Computed values

| Crystal | Symmetry | System | Method | Result |
|---|---|---|---|---|
| ZrPdS₄ | No. 10 | under biaxial strain of +1.2% in the (100) plane | r²SCAN+rVV10 | minimum optical phonon frequency ω_min at the Γ point (imaginary modes negative) -71.38 cm⁻¹ |
| Ba₃Pb₂O₇ | No. 69 | using the Ba₃Ti₂O₇ cell parameters | DFT-PBEsol | hole effective mass (harmonic mean over directions) 0.543 m_0 |